Calculated properties

[r2SCAN] KLiO in Pnma, no. 62: average Bader volume per K atom = 19.9 Å³, average Bader volume per Li atom = 3.3 Å³, average Bader volume per O atom = 21.6 Å³
[r2SCAN] Ba2CaIr3O12 in C2/m: average Bader volume per Ba atom = 25.4 Å³, average Bader volume per Ca atom = 11.8 Å³, average Bader volume per Ir atom = 10.8 Å³, average Bader volume per O atom = 13.0 Å³
[r2SCAN+rVV10] Al(SeH)Se in Pm, no. 6: average Bader volume per Al atom = 6.3 Å³, average Bader volume per H atom = 5.8 Å³, average Bader volume per Se atom = 37.8 Å³
[r2SCAN+rVV10] TlInBi in P-6m2, no. 187: average Bader volume per Tl atom = 28.1 Å³, average Bader volume per In atom = 27.3 Å³, average Bader volume per Bi atom = 32.4 Å³
[r2SCAN] TaW in Cm, no. 8: average Bader volume per Ta atom = 15.5 Å³, average Bader volume per W atom = 18.2 Å³
[r2SCAN+rVV10] Rb(N₂)(N₃) in Pmmn, no. 59: average Bader volume per Rb atom = 26.9 Å³, average Bader volume per N atom = 16.2 Å³
[r2SCAN] PdAgSn in P4/nmm, no. 129: average Bader volume per Pd atom = 18.0 Å³, average Bader volume per Ag atom = 18.2 Å³, average Bader volume per Sn atom = 18.9 Å³
[r2SCAN+U] Co₂B₂O₅ in P-1, no. 2: average Bader volume per Co atom = 9.4 Å³, average Bader volume per B atom = 1.5 Å³, average Bader volume per O atom = 13.2 Å³
[r2SCAN] GdMn₂Ge₂ in I4/mmm, no. 139: average Bader volume per Gd atom = 18.3 Å³, average Bader volume per Mn atom = 14.1 Å³, average Bader volume per Ge atom = 22.6 Å³
[r2SCAN] Sc₂NiRh in P4/mmm, no. 123: average Bader volume per Sc atom = 10.5 Å³, average Bader volume per Ni atom = 19.8 Å³, average Bader volume per Rh atom = 23.9 Å³
[r2SCAN+rVV10] C₇H₉Cl₄Hg₂NO in P-1, no. 2: average Bader volume per N atom = 13.0 Å³, average Bader volume per H atom = 5.7 Å³, average Bader volume per Hg atom = 21.5 Å³, average Bader volume per C atom = 9.8 Å³, average Bader volume per O atom = 15.8 Å³, average Bader volume per Cl atom = 30.3 Å³
[r2SCAN] LiGe₂N₃ in Cmc2₁, no. 36: average Bader volume per Li atom = 3.2 Å³, average Bader volume per Ge atom = 8.7 Å³, average Bader volume per N atom = 15.3 Å³
[r2SCAN] Mg₂TiSn in P4/mmm, no. 123: average Bader volume per Mg atom = 7.9 Å³, average Bader volume per Ti atom = 22.9 Å³, average Bader volume per Sn atom = 41.7 Å³
[r2SCAN] SrNiP₂ in Cmcm, no. 63: average Bader volume per Sr atom = 16.8 Å³, average Bader volume per Ni atom = 12.5 Å³, average Bader volume per P atom = 20.4 Å³
[r2SCAN] Nb₅Pd₄Si₄ in I4/m, no. 87: average Bader volume per Nb atom = 15.0 Å³, average Bader volume per Pd atom = 16.9 Å³, average Bader volume per Si atom = 14.5 Å³
[r2SCAN+rVV10] Cs4ZnBi2 in C2221: average Bader volume per Cs atom = 44.5 Å³, average Bader volume per Zn atom = 33.0 Å³, average Bader volume per Bi atom = 64.4 Å³
[r2SCAN] NaY2OsO6 in P21/c: average Bader volume per Na atom = 7.0 Å³, average Bader volume per Y atom = 12.6 Å³, average Bader volume per Os atom = 10.6 Å³, average Bader volume per O atom = 13.3 Å³
[r2SCAN+U] CuMnTe4O10 in P42/nbc: average Bader volume per Cu atom = 9.7 Å³, average Bader volume per Mn atom = 9.7 Å³, average Bader volume per Te atom = 21.1 Å³, average Bader volume per O atom = 13.9 Å³
[r2SCAN+rVV10] C₂H₁₀K₄N₂OPbSe₄ in P-1, no. 2: average Bader volume per K atom = 22.1 Å³, average Bader volume per Pb atom = 25.0 Å³, average Bader volume per C atom = 7.8 Å³, average Bader volume per O atom = 20.4 Å³, average Bader volume per N atom = 15.3 Å³, average Bader volume per H atom = 5.0 Å³
[r2SCAN] Sr₃Ag₄Si₄ in Immm, no. 71: average Bader volume per Sr atom = 19.3 Å³, average Bader volume per Ag atom = 24.0 Å³, average Bader volume per Si atom = 24.2 Å³
[r2SCAN] Y₂Mn₁₇C₂ in P1, no. 1: average Bader volume per Y atom = 15.4 Å³, average Bader volume per Mn atom = 14.8 Å³, average Bader volume per C atom = 12.1 Å³
[r2SCAN+U] CaNiVO(PO₄)₂ in Pnma, no. 62: average Bader volume per Ca atom = 12.4 Å³, average Bader volume per Ni atom = 8.8 Å³, average Bader volume per V atom = 7.1 Å³, average Bader volume per P atom = 2.8 Å³, average Bader volume per O atom = 14.7 Å³
[r2SCAN+rVV10] C12H9BBr6MoN4O2 in P-1: average Bader volume per Mo atom = 12.7 Å³, average Bader volume per B atom = 2.5 Å³, average Bader volume per C atom = 9.5 Å³, average Bader volume per O atom = 20.5 Å³, average Bader volume per N atom = 11.0 Å³, average Bader volume per H atom = 7.4 Å³
[r2SCAN+U+rVV10] ZrTiBr4 in Cm: average Bader volume per Zr atom = 15.5 Å³, average Bader volume per Ti atom = 12.8 Å³, average Bader volume per Br atom = 31.2 Å³
[r2SCAN] NbVPt6 in P4/mmm: average Bader volume per Nb atom = 11.5 Å³, average Bader volume per V atom = 9.6 Å³, average Bader volume per Pt atom = 16.9 Å³
[r2SCAN] Ge₂SiO₆ in C2/c, no. 15: average Bader volume per Ge atom = 7.7 Å³, average Bader volume per Si atom = 2.8 Å³, average Bader volume per O atom = 18.8 Å³
[r2SCAN+rVV10] C₁₂H₁₆N₂O₄Se in C2, no. 5: average Bader volume per C atom = 11.9 Å³, average Bader volume per H atom = 5.2 Å³, average Bader volume per O atom = 17.5 Å³, average Bader volume per N atom = 12.6 Å³, average Bader volume per Se atom = 8.5 Å³
[r2SCAN] Yb₂(SeO₄)₃ in P2₁/c, no. 14: average Bader volume per Yb atom = 12.5 Å³, average Bader volume per Se atom = 8.2 Å³, average Bader volume per O atom = 18.1 Å³
[r2SCAN] NbV3Mn4 in Pmmm: average Bader volume per Nb atom = 15.4 Å³, average Bader volume per V atom = 11.9 Å³, average Bader volume per Mn atom = 14.9 Å³
[r2SCAN+rVV10] Cs₂LiTiSb₂ in Ibam, no. 72: average Bader volume per Cs atom = 40.7 Å³, average Bader volume per Li atom = 4.3 Å³, average Bader volume per Ti atom = 14.8 Å³, average Bader volume per Sb atom = 53.4 Å³
[r2SCAN] PrOs2 in Fd-3m: average Bader volume per Pr atom = 17.6 Å³, average Bader volume per Os atom = 19.7 Å³
[r2SCAN+U+rVV10] MnAlBr₆ in C2/m, no. 12: average Bader volume per Mn atom = 10.6 Å³, average Bader volume per Al atom = 4.9 Å³, average Bader volume per Br atom = 35.3 Å³